Simulation summary

formula & space group & case & functional & remark & result \\
\hline
Ca$_{3}$Hg$_{2}$AsP$_{3}$ & Cm & - & DFT (PBEsol) & - & V/N 22 Å^3/atom \\
Nb$_{2}$Co$_{3}$Mo & R$\bar{3}$m & - & DFT (PBEsol) & - & DOS within ~0.2 eV of E$_{F}$ 1.161 states/eV per atom; Voigt–Reuss–Hill shear modulus 111.4 GPa; E$_{VRH}$ 291.3 GPa; stiffness matrix element C11 407.8 GPa; stiffness matrix element C12 157.6 GPa; stiffness matrix element C13 176.4 GPa \\
Cs$_{2}$AuBi & Cmcm & - & DD-r2SCANH & - & computed lowest direct bandgap 1.632 eV \\
Cd2HfTiO6 & R3 & +3% uniaxial strain along [0001] & PET-OMat-S (machine-learned potential) & - & total energy per atom referenced to zero strain 5.064 meV/atom; uniaxial stress (tension positive) 4.204 GPa \\
CuAlF$_{4}$ & P$\bar{4}$3m & - & DFT (PBEsol) & - & frequency of the lowest Γ-point optical mode (negative values denote imaginary frequencies) 61.21 1/cm \\
PuNTe & P4/nmm & +3% biaxial strain in the (001) plane & DFT (PBEsol) & - & cell parameter a 3.973 angstrom; c-axis length 7.128 angstrom; ρ 11.38 g/cm³; average nearest-neighbor distance ⟨d$_{NN}$⟩ 2.574 angstrom; shortest bond length from N to its first coordination sphere 2.249 angstrom; largest N–ligand distance in the first coordination shell 2.249 angstrom \\
K2PdSe2 & Cmc21 & - & DFT (r2SCAN) & - & median optical transition energy E$_{med}$ 4.180 eV \\
HfNbS$_{3}$Te & P3m1 & -0.75% axial strain in the [1$\bar{1}$00] direction & hybrid DFT (HSE06) & - & computed bandgap energy 0.0 eV \\
ScIn$_{2}$Ga$_{2}$N$_{5}$ & Immm & - & SevenNet-0 (machine-learned potential) & - & frequency of the lowest Γ-point optical mode (negative values denote imaginary frequencies) -240.0 1/cm \\
Sr$_{2}$Mo$_{2}$NO$_{5}$ & P4/mmm & - & vdW-DF3-opt1 & - & DOS within ~0.2 eV of E$_{F}$ 0.242 states/eV per atom \\
AgCu$_{3}$Zn$_{4}$ & P4/mmm & +0.75% axial strain in the [001] direction & DFT (r2SCAN) & - & V/N 13 Å^3/atom \\
Nd$_{3}$FeSn & Pm$\bar{3}$m & - & PET-OMat-S (machine-learned potential) & - & longitudinal wave speed c$_{L}$ in a polycrystal 3.187 km s⁻¹; polycrystalline transverse sound velocity 1.716 km s⁻¹; Debye temperature from elastic constants 187.2 K \\
Cd$_{3}$BeSeTe$_{3}$ & P3m1 & - & DFT (PBEsol) & - & frequency of the lowest Γ-point optical mode (negative values denote imaginary frequencies) 21.44 1/cm \\
PdTeBr & C2/m & - & hybrid DFT (HSE06) & - & computed lowest direct bandgap 1.143 eV \\
Si$_{3}$GeC$_{6}$ & Cm & -2.4% axial strain in the [100] direction & DFT (r2SCAN) & - & largest Si–ligand distance in the first coordination shell 1.902 angstrom; average transverse strain 0.285 % \\
AgNi$_{2}$AlTe$_{4}$ & I$\bar{4}$2m & lattice fixed to that of AgZn$_{2}$AlTe$_{4}$ & MACE-MPA-0 (machine-learned potential) & - & incompressibility 30 GPa \\
LaSnAgN & Cmcm & - & DFT (r2SCAN) & - & DOS within ~0.2 eV of E$_{F}$ 0.414 states/eV per atom \\
HgTcF$_{6}$ & C2/m & - & DFT-LDA & doubtful: the average over energy may be far from the value at the Fermi level itself, and can even change the other way & DOS within ~0.2 eV of E$_{F}$ 1.513 states/eV per atom \\
Mg$_{4}$CuS$_{5}$ & Immm & - & DFT (r2SCAN) & - & formation enthalpy -1.3 eV atom⁻¹ \\
LiLuCl$_{4}$ & I4$_{1}$/a & - & DD-r2SCANH & - & E$_{onset}$ (α = 10 μm⁻¹) 7.875 eV; 589 nm reflectivity 7.739 %; refractive index at a wavelength of 589 nm 1.771; optical extinction coefficient at a wavelength of 589 nm 0.000; refractive index at a wavelength of 193 nm 2.016; optical extinction coefficient at a wavelength of 193 nm 0.000 \\
Rb2ZnCdAs2 & P-4m2 & - & SCAN & - & formation enthalpy -0.5 eV atom⁻¹ \\
BaFeS$_{2}$O$_{8}$ & P$\bar{3}$m1 & +0.75% axial strain in the [0001] direction & r2SCAN+rVV10 & - & maximum atom-resolved spin moment 3.609 Bohr magnetons \\
NiCu$_{6}$ & R$\bar{3}$ & - & DFT (r2SCAN) & - & cell parameter a 6.655 angstrom; c-axis length 6.161 angstrom; ρ 9.275 g/cm³; average nearest-neighbor distance ⟨d$_{NN}$⟩ 2.497 angstrom \\
Sr$_{2}$YRuO$_{6}$ (strontium yttrium ruthenate) & C2/m & - & DFT (PBEsol) & - & formation enthalpy -2.6 eV atom⁻¹ \\